First-principles data

tetragonal FrGe2F5 (space group No. 139) by PET-MAD-S 1.6 (machine-learned potential) → minimum optical phonon frequency ω_min at the Γ point (imaginary modes negative) -301.8 cm⁻¹
cubic TaZr3C (space group No. 221) by DFT-PBEsol → mean density of states in a window of roughly ±0.2 eV centred on E_F 0.926 states/eV per atom